Task: estimate the r2SCAN+rVV10 result for wurtzite AlN [P63mc].
Answer: density 3.28 g/cm³, energy above competing phases -1654 meV/atom and cohesive energy 5.95 eV/atom
Experiment gives it a density of 3.26 g/cm³ (point group 6mm) and a cohesive energy of 5.76 eV per atom (heats of formation).